DFT results

We ran RPBE//rev-vdW-DF2 on CH3C(O)CC(CH3)O(a) → CH3C(O)CC(CH2)O(a) + H(a) on the Mo(110) facet and found that its activation barrier from the adsorbed reactant is 0.84 eV.

We ran optB88-vdW//rev-vdW-DF2 on the reaction CH2C(CH)O* → CH2C(C)O* + H* on Ru(0001) (remark: the same calculation in rev-vdW-DF2 missed its lab check) and found that its activation barrier from the adsorbed reactant is 0.41 eV.